Computed values

SCAN gives ZrSc5GaTe2 [Amm2] (remark: doubtful: it includes the strain energy of another functional's geometry) a ΔE_mix vs. P-62m Sc6GaTe2 and P-62m Zr6GaTe2 of -16.24 meV per atom.